Li5PSe (space group P4/mmm) by r²SCAN => mean atomic volume 15.0 Å³/atom
CaCuF6 (space group C2/m) by PBEsol (remark: doubtful: the run may have ended in a false, metastable or unconverged electronic or spin state) => average DOS within approximately ±0.2 eV of the Fermi level 0.450 states/eV per atom, largest on-site spin moment 0.000 μB
Ta4V5 (space group I4/mmm), on the lattice of Ta4Nb5 by HSE06 => calculated bandgap 0.00 eV
FeIr3 (space group Pm-3m) by r²SCAN (remark: not the ground state; doubtful) => average DOS within approximately ±0.2 eV of the Fermi level 1.076 states/eV per atom, average electron speed at the Fermi level 5.349 10⁵ m/s, isotropic shear modulus μ (Hill approximation) 243.5 GPa, VRH Young's modulus 596.0 GPa, C11 609.1 GPa, C12 234.9 GPa
CoCu5Ni2 (space group I4/mmm) by PBEsol => ΔHf 0.11 eV per atom
Y8InSb3Te4 (space group R-3m) by r²SCAN => average DOS within approximately ±0.4 eV of the Fermi level 0.312 states/eV per atom
MnW5 (space group Cmmm), spins ferromagnetic by optB86b-vdW => average DOS within approximately ±0.4 eV of the Fermi level 0.784 states/eV per atom, degree of spin polarisation around EF 33.49 %, largest on-site spin moment 1.348 μB
Al3P2As (space group P3m1), at 4 GPa by GW (G0W0@LDA) => calculated direct band gap 3.079 eV
HfZr2VN4 (space group Cm), -1.5% uniaxial strain along [100] by r²SCAN => net spin moment 0.00 μB/atom
NbAl2Co (space group I4/mmm), spins ferromagnetic by WC => calculated bandgap 0.00 eV
Fe3Cd (space group Pm-3n) by r²SCAN => a-axis length 4.827 Å, mass density 8.264 g/cm^3, mean distance to the closest neighbouring atom 2.485 Å
Tm2O2Se (space group P-3m1), on the lattice of Tm2O2S by SCAN+rVV10 => largest on-site spin moment 1.965 μB